Computed values

Q: What does DFT-PBEsol give for Ag$_3$Sn [Pmmn, No. 59] (D0ₐ-type (b < c < a), uniaxial tensile stress along [001]) (remark: past the first instability in r2SCAN)?
A: The true stress in tension at 17.5% strain is 5.60 GPa, the true stress in tension at 18.6% strain is 5.64 GPa, the true stress in tension at 20% strain is 5.61 GPa, the true stress in tension at 22.5% strain is 5.51 GPa, the true stress in tension at 25% strain is 5.51 GPa and the true stress in tension at 27.5% strain is 5.49 GPa.

Task: estimate the LAK on r2SCAN geometries result for an O atom (bonded to 3 In at 2.07 to 2.14 Å) in In-Zn-O in the amorphous phase (In:Zn at. ratio 5:1) (quenched sample no. 3, free of defects) (remark: such values missed their lab check; a learned potential made the glass).
Answer: C_Q (e²qQ/h) of ¹⁷O 4.67 MHz

Task: estimate the DFT-r2SCAN result for an O atom (bonded to 2 In and 1 Ga; to 3 In and 1 Ga without the defect; 2.71 Å from the defect) at an O vacancy holding one H (charge +1; as H on metal; the missing O was bonded to 2 In and 1 Ga; nearest metals In at 1.9 Å, Ga at 2.0 Å, In at 2.5 Å, In at 3.4 Å and In at 3.4 Å) in In-Ga-O in the amorphous phase (In:Ga at. ratio 2:1) (remark: such values missed their lab check; a learned potential made the glass).
Answer: C_Q (e²qQ/h) of ¹⁷O 5.26 MHz and EFG tensor asymmetry 0.03

Q: What does HSE06 ΔSCF on r2SCAN+rVV10 geometries give for a Cl atom (bonded to Si; Cl-Si 2.04 Å; one of 4 alike) of intact adsorbed Si2Cl6 on adsorbate-free Ge(100) with buckled Ge-Ge dimers in a p(2×2) arrangement (adsorbed at an areal density of 0.78/nm²) (remark: its lab check passed, but had no case like this; at best metastable, as a reacted form is lower)?
A: The Cl 2p3/2 core-level binding energy (CLBE, from the surface's pre-adsorption vacuum level, aligned to one measured peak) is 204.22 eV.

Task: estimate the DFT-r2SCAN result for interstitial Sb (Sb$_\text{i}$) diffusion in Ti$_3$SiC$_2$ [P6$_3$/mmc, No. 194].
Answer: Bader charge on Sb at the saddle point -0.77 e, transition-state antimony magnetic moment 0 Bohr magnetons, relaxation volume at the saddle point 19.9 Å³, closest Sb-Ti contact in the saddle-point configuration 2.58 Å, closest Sb-Si contact in the saddle-point configuration 2.66 Å and closest Sb-C contact in the saddle-point configuration 3.23 Å

Task: estimate the HSE06 band edges on the r2SCAN+rVV10 line-up result for an MFM capacitor at V = 0 (film: Pca21 ZrO$_2$ (001), both electrodes: W (110)) (8 cation planes thick, bcc W strained to fit the film, abrupt single-domain model, polarization counted from cubic fluorite, with 1 O removed for each outermost cation at its top interface, polarized toward the top interface) (remark: this method missed its lab check).
Answer: electron injection barrier at the electrode from which the polarization points away 1.79 eV, electron barrier Φ$_e$ at the interface with positive bound polarization charge 0.90 eV, hole barrier Φ$_h$ at the interface with negative bound polarization charge 3.77 eV and Φ$_p$ (P pointing toward the interface) 4.66 eV

Q: What does RPBE//rev-vdW-DF2 give for the transfer of one hydrogen atom from Rh(CH$_2$CHCH$_2$)(CO)$_2$* to the surface, leaving Rh(CH$_2$CHCH)(CO)$_2$*, on RhAl(110) (Al/Rh-terminated, 4.0 preadsorbed C$_2$H$_5$/nm²) (simulation cell of 1.01 nm² in the surface plane) (remark: the barrier may be too high, as the path starts above the reactants' lowest state; the layer rearranges into a higher form than its reference, and a lower one may exist)?
A: The transition-state level on the energy profile, with the gas-phase reactant as zero is 2.02 eV and the transition-state energy relative to that on the clean surface, both referenced to the gas phase is 2.14 eV.

Q: What does r2SCAN+rVV10 give for a surface O atom (bonded to H and Zn, and to Hf of the adsorbate; donating an H bond to O; level with the adsorbate-free surface's top heavy atom) beside reacted Hf(NMe2)4 (turned into C8H25HfN4 (with H from the slab, on O)) on hydroxylated hexagonal (wurtzite) ZnO(10$\bar{1}$0) with terminal OH at 3.0, bridging OH at 3.0 and H$_2$O at 3.0 per nm² (adsorbed at an areal density of 0.75/nm²) (remark: other products may be lower)?
A: The oxygen–hydrogen bond length is 1.02 Å, the oxygen–zinc bond length is 1.99 Å, the O–Hf(ads) bond length is 2.03 Å and the H···O distance of the donated hydrogen bond is 1.59 Å.

Q: What does HSE06 + one-dimensional multiphonon theory give for vanadium (V, which isn't a vacancy) on Y's site in cubic Y2O3 [Ia-3] (on the Y site with 6 O neighbours at a mean 2.28 Å, net spin 2 μB at charge 0 and 3 μB at charge -1) (remark: such values missed their lab check badly, and real capture can be far faster)?
A: The direct NMP electron capture cross section, 300 K, charge state 0 is 2.2e-15 cm², the direct NMP electron capture cross section, 150 K, charge state 0 is 3e-15 cm², the direct NMP electron capture cross section, 450 K, charge state 0 is 1.9e-15 cm², the electron capture coefficient C$_n$ at 300 K by direct multiphonon capture, initial charge state 0 is 3.6e-08 cm³/s and the local Arrhenius activation energy of the electron-capture cross-section σ$_n$ at about 300 K, trap charge 0 before capture is -0.01 eV.

Q: What does PBEsol + Kubo-Greenwood give for randomly distributed substitutional Ni on Al sites in Ni$_3$Al [Pm$\bar{3}$m, No. 221] (defects on 5.8 out of 100 sites in the crystal or 23% of aluminum positions, ferromagnetic start, no atomic motion, orientational average, majority and minority spins conducting in parallel) (remark: the extrapolation to zero broadening is over 20% unsure; spin mixing could raise it; spin-orbit coupling, which is left out, would probably raise it; functionals differ widely on it; any ferromagnetism of this host is weak, and may not be real)?
A: The ρ$_{res}$ is 39.6 micro-ohm cm and the specific residual resistivity of the defects ρ$_0$/c is 6.9 μΩ cm per % of sites.

Q: What does DFT-PBEsol give for a Sb adatom on Zr(0001)?
A: The nearest Zr neighbor distance in the transition-state geometry of the most favorable hop is 2.87 Å, the saddle-point height over the outermost atom of the clean surface, lowest-energy hopping path is 2.24 Å and the absolute Hirshfeld spin moment of the adatom at the saddle point of the easiest hop is 0.00 Bohr magnetons.

Task: estimate the LAK on r2SCAN geometries result for an O atom (bonded to 3 Ga; 3.63 Å from the defect) at an O vacancy with one H 2.3 Å away (charge -1; as H on metal; the missing O was bonded to 3 Ga; the metals nearest to the vacant site are Ga at 1.0 Å, Ga at 1.7 Å, Ga at 3.0 Å, Ga at 3.5 Å and Ga at 3.6 Å) in glassy Ga$_2$O$_3$ (remark: such values missed their lab check; a learned potential made the glass; metals trap two of the electrons; includes a lasting rearrangement of the glass).
Answer: C_Q (e²qQ/h) of ¹⁷O 5.62 MHz